{"compound": "CuInSeS", "space_group": "Cc", "system": "(010) surface, 11.9 Å film", "method": "HSEsol", "ionization potential [eV]": 5.8}
{"compound": "GeCrTe3", "system": "Al substituting for Cr in a sheet, 25% Al", "method": "PBE+U", "ionization potential [eV]": 5.0}
{"compound": "SnPbO₂", "system": "two-dimensional (2D) nanosheet", "method": "rSCAN", "ionization potential [eV]": 4.9}
{"compound": "GaCuS₂", "space_group": "P3m1", "system": "(11-20) facet, 5.7 Å film", "method": "PBE", "ionization potential [eV]": 5.2}
{"compound": "ordered Sn₀.₅Si₀.₅O₂", "space_group": "Cmmm", "system": "(010) facet, 9.7 Å film", "method": "WC", "ionization potential [eV]": 7.1}
{"compound": "alpha-quartz SiO2", "space_group": "P3221", "system": "(0001) surface, 5.5 Å film", "method": "HSE06@PBE", "ionization potential [eV]": 9.6, "observed": "SiO2 (amorphous): ionisation energy = 9.4 eV"}
{"compound": "ordered Ga₀.₅Al₀.₅N", "space_group": "P-4m2", "system": "(100) facet, 11.0 Å film", "method": "LDA", "ionization potential [eV]": 5.9}
{"compound": "Ga₂In₃As₃Sb₂", "space_group": "R3m", "system": "(11-20) facet, 4.3 Å film", "method": "PBEsol", "ionization potential [eV]": 5.0}
{"compound": "ordered In₀.₈Ga₀.₂As", "space_group": "Imm2", "system": "(100) facet, 8.6 Å film", "method": "HSE06+D3(BJ)-ATM", "ionization potential [eV]": 5.3}
{"compound": "MgSiO3", "space_group": "R3c", "system": "(11-20) surface, 9.8 Å film", "method": "PBEsol", "ionization potential [eV]": 6.7}
{"compound": "NiVTe4", "space_group": "P21/m", "system": "(010) surface, 3.6 Å film", "method": "PBEsol", "ionization potential [eV]": 5.0}
{"compound": "Ga₂NP", "space_group": "P3m1", "system": "(11-20) facet, 3.5 Å film", "method": "r2SCAN", "ionization potential [eV]": 5.7}
{"compound": "4H-SiC", "system": "(10-10) facet, 10.7 Å film, hydrogen-capped", "method": "PBE+D3(BJ)", "ionization potential [eV]": 5.0}
{"compound": "Sb2Te2Se", "system": "sheet", "method": "LDA", "remark": "doubtful", "ionization potential [eV]": 5.3}
{"compound": "GeSiN₂O", "space_group": "P2₁", "system": "(001) facet, 9.7 Å film", "method": "HSE06@PBE", "ionization potential [eV]": 7.4}
{"compound": "CuPt-ordered GaP₀.₅As₀.₅", "system": "(11-20) facet, 5.9 Å film", "method": "revPBE", "ionization potential [eV]": 5.2}